Calculated properties

## (11-20) Ga$_4$AlP$_3$As$_2$ surface (space group R3m), 5.9 Å slab
LDA results
remark: doubtful: it includes the strain energy of another functional's geometry
surface energy: 0.96 J/m²

## Al2O3 (space group P63/mmc), (10-10) surface, 5.2 Å film
r²SCAN results
surface energy: 1.41 J/m²
observed: Al2O3 (phase not stated): mean surface energy = 0.905 J/m² (polycrystal)

## (11-20) BaAuZnIn surface (space group R3m), 11.4 Å slab
r2SCAN+SOC results
remark: doubtful: it includes the strain energy of another functional's geometry
surface energy: 0.63 J/m²

## (11-20) Ti$_2$CuAl$_4$ surface (space group R3m), 7.0 Å slab
PET-MAD-S 1.6 (machine-learned potential) results
surface energy: 1.46 J/m²

## (001) Ba$_5$Sb$_4$ surface (space group Cmce), 13.5 Å slab
HSE06 results
surface energy: 0.38 J/m²

## Pd2Si (space group Fm-3m), (311) surface, 11.9 Å film
vdW-DF3-opt2 results
remark: doubtful: it includes the strain energy of another functional's geometry
surface energy: 1.69 J/m²

## (11-20) Hf$_4$AuZnN$_2$ surface (space group P-6m2), 8.0 Å slab
PET-MAD-S 1.6 (machine-learned potential) results
surface energy: 1.95 J/m²

## (11-20) AuSn$_2$Sb surface (space group R3m), 4.1 Å slab
r2SCAN+rVV10 results
remark: doubtful: it includes the strain energy of another functional's geometry
surface energy: 0.55 J/m²

## CoPt3Ni2 (space group C2/m), (100) surface, 19.4 Å film
EAM (force field) results
surface energy: 2.36 J/m²

## (100) MnZn$_2$N$_3$ surface (space group Cmc2$_1$), 9.4 Å slab
WC results
remark: not the ground state; doubtful: it includes the strain energy of another functional's geometry
surface energy: 1.28 J/m²

## (11-20) Mo$_3$Co$_2$NiSi$_3$ surface (space group P3m1), 7.6 Å slab
PBEsol results
surface energy: 2.21 J/m²

## (100) Sr$_2$ScO$_3$Cl surface (space group P4/nmm), 10.2 Å slab
vdW-DF2 results
remark: doubtful: it includes the strain energy of another functional's geometry
surface energy: 0.94 J/m²

## (010) MgLu$_2$TiO$_6$ surface (space group P2$_1$/c), 5.5 Å slab
SOGGA results
remark: doubtful: it includes the strain energy of another functional's geometry
surface energy: 1.39 J/m²

## (100) SrCuGa$_2$Al surface (space group I-4m2), 10.5 Å slab
r2SCAN+SOC results
surface energy: 1.08 J/m²

## (001) SrCa$_2$Ir surface (space group Cmcm), 18.4 Å slab
PBEsol results
surface energy: 0.51 J/m²

## Ca6Zn5Ga (space group Cmmm), (010) surface, 7.6 Å film
PBEsol results
surface energy: 0.78 J/m²

## BaCuBiSe3 (space group P21/m), (010) surface, 8.3 Å film
MACE-MPA-0+D3(BJ) (machine-learned potential) results
surface energy: 0.61 J/m²

## (11-20) ScZrN$_2$ surface (space group R-3m), 8.0 Å slab
PBEsol results
surface energy: 2.97 J/m²

## (001) FeZn$_2$ surface (space group Cmcm), 12.6 Å slab
MACE-MPA-0 (machine-learned potential) results
surface energy: 1.00 J/m²

## (010) Cu$_2$HgSiS$_3$Se surface (space group Cm), 3.9 Å slab
PBEsol results
surface energy: 0.45 J/m²

## (100) Ta$_8$Pd surface (space group I4/mmm), 9.6 Å slab
r²SCAN results
surface energy: 3.30 J/m²

## Rh8Sn (space group I4/mmm), (001) surface, 7.7 Å film
PET-OMAD-S (machine-learned potential) results
surface energy: 2.30 J/m²

## Mg2Ir3Sb (space group P-3m1), (10-10) surface, 3.8 Å film
r²SCAN results
surface energy: 1.79 J/m²

## (001) tetragonal KBH$_4$ surface, 16.3 Å slab
MS2 results
remark: doubtful: it includes the strain energy of another functional's geometry
surface energy: 0.13 J/m²